{"formula": "α-cristobalite SiO₂(101) surface with 4.9 single silanol groups per nm²", "case": "band of the La-O stretch of O bonded to Hf and La (mixed with the skeletal bend at Hf bonded to three N and O; 2 modes per cell) at the reacting site after the step La-O-H* + Hf(NMe2)4 → La-O-Hf(NMe2)3* + HNMe2 (earlier: LaCp3 binds at O-H and loses Cp as CpH, then H2O replaces the grafted group's Cp with OH, releasing CpH (twice)), supercell cross-section 1.6 nm²", "xc": "GGA-PBEsol", "remark": "not checked against measurements; another conformer than in r2SCAN+rVV10; other bonds also changed, which the equation doesn't show; the product may have lower forms; less sure, as it couples to atoms that were held; rough, from few k-points", "in-plane infrared intensity I_x + I_y per cell [km/mol]": 420}